Computed values

DFT-r2SCAN run on MnFeAs (#216), (110) facet, 3.8 Å thick layer (remark: doubtful) finished: work function = 3.8 eV